Computed values

Q: What does HISS give for a Si dangling bond (backed by two Si and one Ge, a model of the Pb1 centre) with As in place of the Si near the interface of SiO2 on Si0.75Ge0.25(001) strained to Si (1.0 Å into the Si0.75Ge0.25 from interface 1) (remark: one site in one model; not checked against measurements)?
A: The passivation reaction energy (negative if exothermic) exchanging atoms with grey As and Si (Fermi level at mid-gap of Si0.75Ge0.25) is -1.49 eV.